First-principles data

rhombohedral Mg4Pd3Au (space group R-3m); r2SCAN; heat of formation: -0.7 eV atom⁻¹
monoclinic Li3BiO4 (space group P2/c); HSE06; heat of formation: -1.6 eV atom⁻¹
PdP2F12 (space group P-1); rev-vdW-DF2; heat of formation: -2.2 eV atom⁻¹
orthorhombic SrCaSnP2 (space group Cmc21); PET-MAD-S 1.6 (machine-learned potential); heat of formation: -1.0 eV atom⁻¹
orthorhombic TaRuCoCu (space group Pmmm); r2SCAN; heat of formation: -0.1 eV atom⁻¹
tetragonal Fe2InSi (space group P4/mmm); PBEsol; heat of formation: -0.1 eV atom⁻¹
trigonal NaZnCoH6 (space group P312); r2SCAN; heat of formation: -0.1 eV atom⁻¹
CuGaOTe (space group P4/nmm); PBEsol; heat of formation: -0.6 eV atom⁻¹
Hf4TaSe8Te2 (space group P3m1); rev-vdW-DF2; heat of formation: -1.1 eV atom⁻¹
Ti2FePd9 (space group P4/mmm); r2SCAN; heat of formation: -0.5 eV atom⁻¹
orthorhombic In4S2SeTe3 (space group Imm2); BEEF-vdW; heat of formation: -0.2 eV atom⁻¹
tetragonal Ta4RhIn (space group I422); r2SCAN; heat of formation: 0.1 eV atom⁻¹
monoclinic Co2PdPtNi8 (space group C2/m); optPBE-vdW (remark: doubtful: it includes the strain energy of another functional's geometry); heat of formation: 0.0 eV atom⁻¹
rhombohedral SrAg3 (space group R-3m); HSE06; heat of formation: -0.2 eV atom⁻¹
tetragonal BeCu2I4 (space group I-42m); MACE-MPA-0+D3(BJ) (machine-learned potential); heat of formation: -0.5 eV atom⁻¹
tetragonal Ag12Zn3Sn (space group P4/mmm); r2SCAN (remark: doubtful: it includes the strain energy of another functional's geometry); heat of formation: 0.0 eV atom⁻¹